crystal	space group	case	theory	remark	isotropic ¹⁷⁷Hf hyperfine coupling a [MHz]	axial ¹⁷⁷Hf hyperfine coupling b (A∥ = a + 2b) [MHz]
monoclinic HfO2	P21/c	Au on Hf's site, charge +2, spin 1/2, about C1 symmetry, nucleus: Hf with 7 O at 2.02 to 2.24 Å, 2.15 Å from the atom with the most spin	r2SCAN on HSE06 geometries	the isotropic part lacks core polarization	-17.6	-0.58